Simulation summary

[r2SCAN+rVV10, from the Fermi surface] RhB (P63/mmc): ⟨ω_p⟩ = 4.88 eV
[PBEsol] K2 O3 Sn2 (R32): enthalpy of formation = -1.47 eV/atom